Calculated properties

With anisotropic Eliashberg theory in r2SCAN, we obtain for Ca<sub>2</sub>Ga<sub>9</sub>Ru<sub>5</sub> (No. 139) an anisotropic Eliashberg T<sub>c</sub> (r2SCAN, with any spin-orbit correction) of 0.0 K.